DFT results

With r2SCAN+rVV10, we obtain for the reaction Sn-O + H2O → Sn-OH + H-O of one molecule with one Sn-O bond in SnO$_{2}$ with an amorphous structure (activated complex for one scissile bond (1.93 Å, chosen for a low TS), attacked Sn center bound to 5 O, leaving-group O to 2 Sn at 128° to the scissile bond) (remark: a learned potential made the glass; the attacked bond doesn't fully break) a net Bader charge of the tin atom under attack of 2.58 e, a Bader charge of the leaving oxygen of -1.27 e, a Bader charge of the oxygen from the molecule of -1.34 e and a net atomic charge of the transferred H from Bader analysis of 0.64 e.
With r2SCAN+rVV10, we obtain for the reaction Sn-O + H2O → Sn-OH + H-O of one molecule with one Sn-O bond in amorphous ZnSnO3 (at one 2.02 Å bond picked for a low transition state, with the attacked Sn bonded to 5 O, and the leaving O to 1 Zn and 2 Sn at angles of 117° and 141° to the bond, at the transition state) (remark: a learned potential made the glass; other bonds change too) a net Bader charge of the tin atom under attack of 2.52 e, a Bader charge of the leaving oxygen of -1.30 e, a Bader charge of the oxygen from the molecule of -1.30 e and a net atomic charge of the transferred H from Bader analysis of 0.64 e.